{"compound": "Cd2HgS2Se", "space_group": "Cm", "method": "DFT-LDA", "formation energy per atom [eV/atom]": -0.50}
{"compound": "TaMoSe₄", "system": "two-dimensional structure", "method": "r2SCAN+rVV10", "remark": "doubtful: it includes the strain energy of another functional's geometry", "formation energy per atom [eV/atom]": -0.75}
{"compound": "ordered Mg₀.₅Hg₀.₅S", "space_group": "P4̄m2, tetragonal", "method": "PBE+D4", "formation energy per atom [eV/atom]": -0.86}
{"compound": "Mo₃ReS₇Te", "space_group": "Cm, monoclinic", "method": "PBE+D3(BJ)", "formation energy per atom [eV/atom]": -0.78}
{"compound": "WSbF", "space_group": "P-6m2", "method": "PW91", "remark": "doubtful: it includes the strain energy of another functional's geometry", "formation energy per atom [eV/atom]": -0.12}
{"compound": "Be₃PBi", "space_group": "Pmm2, orthorhombic", "method": "PET-OMat-S (machine-learned potential)", "formation energy per atom [eV/atom]": 0.20}
{"compound": "Ta₂W₃N₅", "space_group": "P6̄m2, hexagonal", "method": "PET-OMat-S (machine-learned potential)", "formation energy per atom [eV/atom]": -0.59}
{"compound": "ordered Mg₀.₂Hg₀.₈O", "space_group": "R3m, rhombohedral", "method": "SevenNet-l3i5+D3(BJ) (machine-learned potential)", "formation energy per atom [eV/atom]": -0.65}
{"compound": "GaAlBP3", "space_group": "C2221", "method": "MACE-MPA-0 (machine-learned potential)", "formation energy per atom [eV/atom]": -0.31}
{"compound": "CdHg₂Se₃", "space_group": "Imm2, orthorhombic", "method": "RPBE", "formation energy per atom [eV/atom]": -0.49}
{"compound": "ZrSnS₄", "space_group": "P3̄m1, trigonal", "method": "DFT-LDA", "remark": "doubtful: it includes the strain energy of another functional's geometry", "formation energy per atom [eV/atom]": -1.10}
{"compound": "ordered K₀.₇₅Na₀.₂₅LiS", "space_group": "P4̄3m, cubic", "method": "DFT (PBE)", "formation energy per atom [eV/atom]": -0.99}